DFT results

formula	space group	method	calculated smallest direct gap [eV]
GaAlN2	Pmn21	HSE06@PBE	4.282